Task: estimate the r2SCAN+D3(BJ) result for a 2D sheet of CaI2.
Answer: in-plane ⟨Y_2D⟩ 19.67 N/m

Task: estimate the PBE+D3(BJ) result for TaWMo2Se8 (No. 187).
Answer: average volume per atom 20 Å³/atom